Simulation summary

[HSE06 on r²SCAN geometries] glassy Ga₂O₃, Ga atom (bonded to 4 O; 3.41 Å from the defect) at interstitial H (charge -1; as H on metal; nearest metals Ga at 1.6 Å, Ga at 1.9 Å, Ga at 2.9 Å, Ga at 3.0 Å and Ga at 3.4 Å) (remark: such values missed their lab check; a learned potential made the glass; usually not the lowest form at this charge; includes a lasting rearrangement of the glass): gallium-71 quadrupolar coupling C_Q = -28.8 MHz
[DFT-r2SCAN] amorphous Ga-Zn oxide (Ga:Zn = 5:1), Ga atom (bonded to 4 O; 2.64 Å from the defect) at interstitial H (charge -1; as a hydroxyl; nearest metals Ga at 2.4 Å, Ga at 2.6 Å, Zn at 2.7 Å, Ga at 3.0 Å and Ga at 3.2 Å) (remark: such values missed their lab check; a learned potential made the glass; metals trap two of the electrons; includes a lasting rearrangement of the glass; the sign means little, as η is near 1): gallium-71 quadrupolar coupling C_Q = -11.5 MHz, EFG asymmetry parameter η = 0.98
[DFT-r2SCAN] amorphous GaZnO_x (Ga/Zn = 1/1), Ga atom (bonded to 4 O; 3.59 Å from the defect) at interstitial H (charge -1; as a hydroxyl; nearest metals Ga at 2.5 Å, Zn at 2.6 Å, Zn at 2.7 Å, Ga at 2.7 Å and Ga at 3.6 Å) (remark: such values missed their lab check; a learned potential made the glass; metals trap two of the electrons; includes a lasting rearrangement of the glass): gallium-71 quadrupolar coupling C_Q = -16.3 MHz, EFG asymmetry parameter η = 0.11
[DFT-r2SCAN] amorphous multicomponent oxide with In, Ga and Zn cations in a mole ratio of 1:3:6, Ga atom (bonded to 5 O; to 4 O without the defect; 2.96 Å from the defect) at interstitial H (charge -1; as a hydroxyl; nearest metals Zn at 2.4 Å, Zn at 2.4 Å, Ga at 2.6 Å, In at 2.7 Å and Ga at 3.0 Å) (remark: such values missed their lab check; a learned potential made the glass; metals trap two of the electrons, and in HSE06 such forms are almost never as stable as charge +1; includes a lasting rearrangement of the glass): gallium-71 quadrupolar coupling C_Q = -20.8 MHz, EFG asymmetry parameter η = 0.52
[HSE06 on r²SCAN geometries] amorphous multicomponent oxide with In, Ga and Zn cations in a mole ratio of 3:2:1, Ga atom (bonded to 6 O; 3.91 Å from the defect) at an O vacancy (charge 0; the missing O was bonded to 1 In, 2 Ga and 1 Zn; nearest metals Ga at 1.8 Å, In at 1.8 Å, Zn at 2.5 Å, Ga at 2.5 Å and Ga at 3.5 Å) (remark: such values missed their lab check; a learned potential made the glass): gallium-71 quadrupolar coupling C_Q = 16.1 MHz
[LAK on r²SCAN geometries] amorphous InGaO_x (In/Ga = 1/5), Ga atom (bonded to 4 O; 3.93 Å from the defect) at an O vacancy holding one H (charge +1; as H on metal; the missing O was bonded to 3 Ga; nearest metals Ga at 2.0 Å, Ga at 2.1 Å, Ga at 2.2 Å, In at 3.5 Å and In at 3.7 Å) (remark: such values missed their lab check; a learned potential made the glass): gallium-71 quadrupolar coupling C_Q = 15.0 MHz
[r²SCAN with semicore states] amorphous multicomponent oxide with In, Ga and Zn cations in a mole ratio of 1:1:4, Ga atom (bonded to 4 O at 1.84 to 1.88 Å) (the higher in coupling of 2 such), defect-free, quenched sample 6 (remark: such values missed their lab check; a learned potential made the glass): gallium-71 quadrupolar coupling C_Q = 16.6 MHz
[DFT-r2SCAN] InGaZnO₄ quenched into the amorphous state at 270 K ps⁻¹, Ga atom (bonded to 4 O; 3.48 Å from the defect) at an O vacancy with one H 4.0 Å away (charge -1; as H on metal; the missing O was bonded to 2 In and 1 Ga; the metals nearest to the vacant site are Zn at 1.7 Å, In at 2.0 Å, In at 2.5 Å, Zn at 3.0 Å and Ga at 3.5 Å) (remark: such values missed their lab check; a learned potential made the glass; it may ionize in a larger cell; metals trap two of the electrons, and in HSE06 such forms are almost never as stable as charge +1): gallium-71 quadrupolar coupling C_Q = 19.4 MHz, EFG asymmetry parameter η = 0.74